Calculated properties

hexagonal La2O3, germanium-silicon pair (Ge_La–Si_La), charge -1, spin 1/2, about C1 symmetry, nucleus: La with 7 O at 2.32 to 2.75 Å, 3.86 Å from the atom with the most spin by PBEsol on HSE06 geometries (remark: this charge is never the stable one; the isotropic part lacks core polarization) => ¹³⁹La isotropic hyperfine coupling constant 12.0 MHz, lanthanum-139 axial hyperfine parameter b (with A∥ = a + 2b) 1.99 MHz